First-principles data

Task: estimate the PET-OMat-S (machine-learned potential) result for magnesium germanium nitride (MgGeN2) [R3m] (+2% biaxial strain parallel to (10-10)).
Answer: E_strain 7.691 meV per atom and average in-plane stress (tensile positive) 4.900 GPa

Task: estimate the PET-MAD-S 1.6 (machine-learned potential) result for Mg4LaY [F-43m] (-1.5% biaxial strain parallel to (110)).
Answer: E_strain 2.975 meV per atom and average in-plane stress (tensile positive) -1.194 GPa

Q: What does BEEF-vdW give for WMo2Cr [F-43m] (-0.75% biaxial strain parallel to (001))?
A: The E_strain is 3.033 meV per atom and the average in-plane stress (tensile positive) is -4.228 GPa.

Q: What does GGA-PBEsol give for YSc2InN4 [Cmmm] (+1% biaxial strain parallel to (001))?
A: The E_strain is 2.893 meV per atom and the average in-plane stress (tensile positive) is 3.904 GPa.

Q: What does r2SCAN meta-GGA give for hexagonal Ga2S3 [P61] (+2% biaxial strain in the (0001) plane)?
A: The E_strain is 3.698 meV per atom and the average in-plane stress (tensile positive) is 1.265 GPa.

Task: estimate the r2SCAN+D3(BJ) result for diindium pentatelluride (In2Te5) [C2/m] (uniaxially strained by +2.25% along [010]).
Answer: E_strain 2.619 meV per atom and σ_uniaxial (tensile > 0) 1.066 GPa

Q: What does GGA-PBEsol give for Al4AsSb3 [P3m1] (+3% uniaxial strain along [0001], other dimensions held)?
A: The E_strain is 8.669 meV per atom and the σ_uniaxial (tensile > 0) is 3.321 GPa.

Q: What does HSE06 hybrid DFT give for Si7C [Pmm2] (uniaxially strained by +1.2% along [010]) (remark: doubtful: the run may have ended in a false, metastable or unconverged electronic or spin state)?
A: The E_strain is 2.167 meV per atom and the σ_uniaxial (tensile > 0) is 2.322 GPa.

Task: estimate the GGA-PBEsol result for LiNbO3-type zinc metatitanate [R3c] (uniaxial [0001] strain of -4.5%, laterally clamped).
Answer: E_strain 17.88 meV per atom and σ_uniaxial (tensile > 0) -12.92 GPa

Task: estimate the DFT-LDA result for SrRu2O6 [P-31m] (+1.5% shear strain between [1-100] and [0001]).
Answer: E_strain 0.415 meV per atom and shearing stress 0.677 GPa

Q: What does SevenNet-l3i5 (machine-learned potential) give for LiScPtSi [F-43m] (+2% biaxial strain parallel to (001))?
A: The E_strain is 0.674 meV per atom and the average in-plane stress (tensile positive) is 0.561 GPa.

Task: estimate the WC result for zinc-blende gallium mononitride (uniaxially strained by +1.5% along [111]).
Answer: E_strain 2.850 meV per atom and σ_uniaxial (tensile > 0) 5.325 GPa